First-principles data

With r²SCAN+rVV10, we obtain for the (11-24) surface of YRh3 in P63/mmc an E_vac − EF of 4.18 eV. With PBEsol, we obtain for the (11-20) surface of vanadium digermanide in P6222, no. 180 an E_vac − EF of 4.32 eV.